| formula | space group | case | method | remark | result |
|---|---|---|---|---|---|
| rhombohedral bismuth iodide | - | negative charge carriers (e⁻) | r2SCAN with spin–orbit coupling | - | Seebeck coefficient at 900 K and a carrier concentration of 1e+18 cm⁻³ -654 μV/K; Seebeck coefficient at 900 K and a carrier concentration of 1e+19 cm⁻³ -456 μV/K; Seebeck coefficient at 900 K and a carrier concentration of 1e+20 cm⁻³ -260 μV/K; Seebeck coefficient at 900 K and a carrier concentration of 1e+21 cm⁻³ -77 μV/K |
| Ag2ZnSnTe3S | Cm | holes | HSE06 with spin–orbit coupling | - | Seebeck coefficient at 900 K and a carrier concentration of 1e+18 cm⁻³ -48 μV/K; Seebeck coefficient at 900 K and a carrier concentration of 1e+19 cm⁻³ 326 μV/K; Seebeck coefficient at 900 K and a carrier concentration of 1e+20 cm⁻³ 265 μV/K; Seebeck coefficient at 900 K and a carrier concentration of 1e+21 cm⁻³ 111 μV/K |
| SrBiS2F | P4/nmm | electrons | r2SCAN with spin–orbit coupling | The undoped crystal's own electrons and holes change the coefficient by 10 μV/K or more up to 10¹⁸ per cm³ at 600 K and up to 10¹⁹ at 900 K, and the second set's often at heavier doping and lower temperature too. Those values hang on the gap, and on giving electrons and holes the same relaxation time. r2SCAN usually makes a gap too narrow. HSE06 gives these bands a gap of 0.70 eV | Seebeck coefficient at 900 K and a carrier concentration of 1e+18 cm⁻³ -148 μV/K; Seebeck coefficient at 900 K and a carrier concentration of 1e+19 cm⁻³ -277 μV/K; Seebeck coefficient at 900 K and a carrier concentration of 1e+20 cm⁻³ -182 μV/K; Seebeck coefficient at 900 K and a carrier concentration of 1e+21 cm⁻³ -61 μV/K |
| SrLiSb | Pnma, no. 62 | negative charge carriers (e⁻) | HSE06 with spin–orbit coupling | - | Seebeck coefficient at 900 K and a carrier concentration of 1e+18 cm⁻³ -620 μV/K; Seebeck coefficient at 900 K and a carrier concentration of 1e+19 cm⁻³ -436 μV/K; Seebeck coefficient at 900 K and a carrier concentration of 1e+20 cm⁻³ -251 μV/K; Seebeck coefficient at 900 K and a carrier concentration of 1e+21 cm⁻³ -100 μV/K |
| CaAu2SnS4 | I222 | electrons | HSE06 with spin–orbit coupling | - | Seebeck coefficient at 900 K and a carrier concentration of 1e+18 cm⁻³ -538 μV/K; Seebeck coefficient at 900 K and a carrier concentration of 1e+19 cm⁻³ -342 μV/K; Seebeck coefficient at 900 K and a carrier concentration of 1e+20 cm⁻³ -159 μV/K; Seebeck coefficient at 900 K and a carrier concentration of 1e+21 cm⁻³ -49 μV/K |
| Ba2Zn2O2TeSe | P3m1 | holes | HSE06 with spin–orbit coupling | - | Seebeck coefficient at 900 K and a carrier concentration of 1e+18 cm⁻³ 523 μV/K; Seebeck coefficient at 900 K and a carrier concentration of 1e+19 cm⁻³ 325 μV/K; Seebeck coefficient at 900 K and a carrier concentration of 1e+20 cm⁻³ 136 μV/K |
| TiSrN₂ | P4/nmm, no. 129 | negative charge carriers (e⁻) | HSE06 with spin–orbit coupling | - | Seebeck coefficient at 900 K and a carrier concentration of 1e+18 cm⁻³ -564 μV/K; Seebeck coefficient at 900 K and a carrier concentration of 1e+19 cm⁻³ -366 μV/K; Seebeck coefficient at 900 K and a carrier concentration of 1e+20 cm⁻³ -170 μV/K |
| YAB (yttrium aluminum borate) | - | mobile holes (h⁺) | HSE06 with spin–orbit coupling | The holes are so heavy that they may hop rather than move in bands, which the calculation assumes | Seebeck coefficient at 900 K and a carrier concentration of 1e+18 cm⁻³ 968 μV/K; Seebeck coefficient at 900 K and a carrier concentration of 1e+19 cm⁻³ 769 μV/K; Seebeck coefficient at 900 K and a carrier concentration of 1e+20 cm⁻³ 571 μV/K; Seebeck coefficient at 900 K and a carrier concentration of 1e+21 cm⁻³ 373 μV/K |
| Sr₆N₂Te₃ | I4/mmm, no. 139 | negative charge carriers (e⁻) | HSE06 with spin–orbit coupling | - | Seebeck coefficient at 900 K and a carrier concentration of 1e+18 cm⁻³ -641 μV/K; Seebeck coefficient at 900 K and a carrier concentration of 1e+19 cm⁻³ -443 μV/K; Seebeck coefficient at 900 K and a carrier concentration of 1e+20 cm⁻³ -248 μV/K; Seebeck coefficient at 900 K and a carrier concentration of 1e+21 cm⁻³ -74 μV/K |
| BiTeO₄ | C2, no. 5 | negative charge carriers (e⁻) | r2SCAN with spin–orbit coupling | - | Seebeck coefficient at 900 K and a carrier concentration of 1e+18 cm⁻³ -700 μV/K; Seebeck coefficient at 900 K and a carrier concentration of 1e+19 cm⁻³ -502 μV/K; Seebeck coefficient at 900 K and a carrier concentration of 1e+20 cm⁻³ -308 μV/K; Seebeck coefficient at 900 K and a carrier concentration of 1e+21 cm⁻³ -131 μV/K |
| ZnBaB₂O₅ | C2, no. 5 | mobile holes (h⁺) | r2SCAN with spin–orbit coupling | - | Seebeck coefficient at 900 K and a carrier concentration of 1e+18 cm⁻³ 821 μV/K; Seebeck coefficient at 900 K and a carrier concentration of 1e+19 cm⁻³ 622 μV/K; Seebeck coefficient at 900 K and a carrier concentration of 1e+20 cm⁻³ 424 μV/K; Seebeck coefficient at 900 K and a carrier concentration of 1e+21 cm⁻³ 223 μV/K |
| AgLaTeS | R-3m, no. 166 | negative charge carriers (e⁻) | r2SCAN with spin–orbit coupling | - | Seebeck coefficient at 900 K and a carrier concentration of 1e+18 cm⁻³ -711 μV/K; Seebeck coefficient at 900 K and a carrier concentration of 1e+19 cm⁻³ -513 μV/K; Seebeck coefficient at 900 K and a carrier concentration of 1e+20 cm⁻³ -316 μV/K; Seebeck coefficient at 900 K and a carrier concentration of 1e+21 cm⁻³ -129 μV/K |
| PtMgBi₂O₆ | P2₁/c, no. 14 | negative charge carriers (e⁻) | HSE06 with spin–orbit coupling | - | Seebeck coefficient at 900 K and a carrier concentration of 1e+18 cm⁻³ -702 μV/K; Seebeck coefficient at 900 K and a carrier concentration of 1e+19 cm⁻³ -504 μV/K; Seebeck coefficient at 900 K and a carrier concentration of 1e+20 cm⁻³ -309 μV/K; Seebeck coefficient at 900 K and a carrier concentration of 1e+21 cm⁻³ -132 μV/K |
| InSb₂S₄F | C2/m, no. 12 | mobile holes (h⁺) | HSE06 with spin–orbit coupling | - | Seebeck coefficient at 900 K and a carrier concentration of 1e+18 cm⁻³ 722 μV/K; Seebeck coefficient at 900 K and a carrier concentration of 1e+19 cm⁻³ 524 μV/K; Seebeck coefficient at 900 K and a carrier concentration of 1e+20 cm⁻³ 327 μV/K; Seebeck coefficient at 900 K and a carrier concentration of 1e+21 cm⁻³ 149 μV/K |
| Ga₄La₃Cl | I4/mcm, no. 140 | negative charge carriers (e⁻) | HSE06 with spin–orbit coupling | - | Seebeck coefficient at 900 K and a carrier concentration of 1e+18 cm⁻³ 1 μV/K; Seebeck coefficient at 900 K and a carrier concentration of 1e+19 cm⁻³ 1 μV/K; Seebeck coefficient at 900 K and a carrier concentration of 1e+20 cm⁻³ 1 μV/K; Seebeck coefficient at 900 K and a carrier concentration of 1e+21 cm⁻³ 9 μV/K |
| K₂CuCl₃ (potassium trichlorocuprate(I)) | Pnma, no. 62 | negative charge carriers (e⁻) | r2SCAN with spin–orbit coupling | - | Seebeck coefficient at 900 K and a carrier concentration of 1e+18 cm⁻³ -538 μV/K; Seebeck coefficient at 900 K and a carrier concentration of 1e+19 cm⁻³ -341 μV/K; Seebeck coefficient at 900 K and a carrier concentration of 1e+20 cm⁻³ -158 μV/K |
| ZnCdTe₂ | P-4m2, no. 115 | negative charge carriers (e⁻) | r2SCAN with spin–orbit coupling | - | Seebeck coefficient at 900 K and a carrier concentration of 1e+18 cm⁻³ -358 μV/K; Seebeck coefficient at 900 K and a carrier concentration of 1e+19 cm⁻³ -178 μV/K; Seebeck coefficient at 900 K and a carrier concentration of 1e+20 cm⁻³ -87 μV/K |
| CdBiO₂Cl | P2₁/m, no. 11 | negative charge carriers (e⁻) | HSE06 with spin–orbit coupling | - | Seebeck coefficient at 900 K and a carrier concentration of 1e+18 cm⁻³ -674 μV/K; Seebeck coefficient at 900 K and a carrier concentration of 1e+19 cm⁻³ -476 μV/K; Seebeck coefficient at 900 K and a carrier concentration of 1e+20 cm⁻³ -284 μV/K; Seebeck coefficient at 900 K and a carrier concentration of 1e+21 cm⁻³ -124 μV/K |
| CsB₃H₈ (caesium octahydrotriborate) | Cmcm, no. 63 | mobile holes (h⁺) | r2SCAN with spin–orbit coupling | - | Seebeck coefficient at 900 K and a carrier concentration of 1e+18 cm⁻³ 848 μV/K; Seebeck coefficient at 900 K and a carrier concentration of 1e+19 cm⁻³ 650 μV/K; Seebeck coefficient at 900 K and a carrier concentration of 1e+20 cm⁻³ 451 μV/K; Seebeck coefficient at 900 K and a carrier concentration of 1e+21 cm⁻³ 251 μV/K |
| LaPS | Pnma, no. 62 | mobile holes (h⁺) | HSE06 with spin–orbit coupling | - | Seebeck coefficient at 900 K and a carrier concentration of 1e+18 cm⁻³ -240 μV/K; Seebeck coefficient at 900 K and a carrier concentration of 1e+19 cm⁻³ 427 μV/K; Seebeck coefficient at 900 K and a carrier concentration of 1e+20 cm⁻³ 347 μV/K; Seebeck coefficient at 900 K and a carrier concentration of 1e+21 cm⁻³ 152 μV/K |
| AgCa₂Si₃ | Fmmm, no. 69 | mobile holes (h⁺) | HSE06 with spin–orbit coupling | - | Seebeck coefficient at 900 K and a carrier concentration of 1e+18 cm⁻³ -10 μV/K; Seebeck coefficient at 900 K and a carrier concentration of 1e+19 cm⁻³ -10 μV/K; Seebeck coefficient at 900 K and a carrier concentration of 1e+20 cm⁻³ -10 μV/K; Seebeck coefficient at 900 K and a carrier concentration of 1e+21 cm⁻³ -1 μV/K |
| HfLa₂N₂S₂ | I4/mmm, no. 139 | mobile holes (h⁺) | r2SCAN with spin–orbit coupling | The undoped crystal's own electrons and holes change the coefficient by 10 μV/K or more up to 10¹⁸ per cm³ at 900 K, and the second set's often at heavier doping and lower temperature too. Those values hang on the gap, and on giving electrons and holes the same relaxation time. r2SCAN usually makes a gap too narrow. HSE06 gives these bands a gap of 1.62 eV | Seebeck coefficient at 900 K and a carrier concentration of 1e+18 cm⁻³ 562 μV/K; Seebeck coefficient at 900 K and a carrier concentration of 1e+19 cm⁻³ 387 μV/K; Seebeck coefficient at 900 K and a carrier concentration of 1e+20 cm⁻³ 199 μV/K; Seebeck coefficient at 900 K and a carrier concentration of 1e+21 cm⁻³ 79 μV/K |
| chalcopyrite copper indium ditelluride | - | negative charge carriers (e⁻) | r2SCAN with spin–orbit coupling | The undoped crystal's own electrons and holes change the coefficient by 10 μV/K or more up to 10¹⁸ per cm³ at 600 K and up to 10¹⁹ at 900 K, and the second set's often at heavier doping and lower temperature too. Those values hang on the gap, and on giving electrons and holes the same relaxation time. r2SCAN usually makes a gap too narrow. HSE06 gives these bands a gap of 0.80 eV | Seebeck coefficient at 900 K and a carrier concentration of 1e+18 cm⁻³ -174 μV/K; Seebeck coefficient at 900 K and a carrier concentration of 1e+19 cm⁻³ -214 μV/K; Seebeck coefficient at 900 K and a carrier concentration of 1e+20 cm⁻³ -174 μV/K |
| BeZnS₂ | I-42d, no. 122 | negative charge carriers (e⁻) | HSE06 with spin–orbit coupling | - | Seebeck coefficient at 900 K and a carrier concentration of 1e+18 cm⁻³ -565 μV/K; Seebeck coefficient at 900 K and a carrier concentration of 1e+19 cm⁻³ -370 μV/K; Seebeck coefficient at 900 K and a carrier concentration of 1e+20 cm⁻³ -202 μV/K; Seebeck coefficient at 900 K and a carrier concentration of 1e+21 cm⁻³ -87 μV/K |